First-principles data

Pt4Pd5 (space group I4/mmm) | r2SCAN meta-GGA | V/N 15 A^3/atom
monoclinic Sr2LuInTe4 (space group P2/m, no. 10), P2/m ordering, 46% unlike pairs | DFT (PBEsol) | V/N 33 A^3/atom
orthorhombic YLu2Sc3Pd6 (space group Immm, no. 71), +0.5% uniaxial strain parallel to [001] | PET-OMat-S (machine-learned potential) | V/N 20 A^3/atom
orthorhombic Pd6Cu2Zn (space group Fmmm, no. 69) | DFT (PBEsol) | V/N 14 A^3/atom
tetragonal Co4Rh5Zn (space group P4/mmm, no. 123), +1% uniaxial strain parallel to [100] | PET-OMat-S (machine-learned potential) | V/N 13 A^3/atom
tetragonal ReRh5Ni2 (space group I4/mmm, no. 139), under 8 GPa | MACE-MPA-0 (machine-learned potential) | V/N 13 A^3/atom
hexagonal SrAg3Al2 (space group P6/mmm, no. 191), +3% uniaxial strain parallel to [0001] | r2SCAN meta-GGA | V/N 21 A^3/atom
triclinic AuHSe (space group P-1, no. 2) | rev-vdW-DF2 | V/N 20 A^3/atom